Task: estimate the LAK on r2SCAN geometries result for an O atom (neighbours Ga at 1.94 Å (which has 5 O), Ga at 1.99 Å (5 O), Zn at 2.06 Å (4 O), In at 2.22 Å (6 O); H at 2.24 Å; 2.24 Å from the defect) at interstitial H (charge 0; as H on metal; nearest metals In at 2.0 Å, Ga at 2.1 Å, Ga at 2.7 Å, Ga at 2.7 Å and In at 2.8 Å) in amorphous InGaZnO4 (cooled at 3 K/ps) (remark: a learned potential made the glass; the structure isn't a minimum in HSE06; this form is never the stable one in HSE06).
Answer: ¹⁷O isotropic hyperfine coupling constant -20.6 MHz, smallest-magnitude principal component of the oxygen-17 hyperfine interaction -5.9 MHz, ¹⁷O HFC tensor principal value of intermediate magnitude -5.9 MHz and largest-magnitude principal value of the ¹⁷O hyperfine tensor -50.1 MHz

Q: What does r2SCAN ΔSCF on r2SCAN+rVV10 geometries give for a surface Al atom (bonded to F and 2 O, and to F of the adsorbate; 1.0 Å below the adsorbate-free surface's top heavy atom) beside intact adsorbed WF6 on amorphous Al2O3 with 7.2 F per nm² (coverage 0.90 per nm²) (remark: its lab check passed, but had no case like this; one small patch, and a learned potential made the glass; the surface is metastable, as it has a lower form; a bond of the surface opens)?
A: The Al 2p3/2 CLS relative to the substrate component is 0.11 eV, the Al 2p3/2 initial-state shift vs. the substrate line is -0.50 eV and the Al 2p3/2 XPS shift due to final-state effects, measured from the substrate's own peak is 0.61 eV.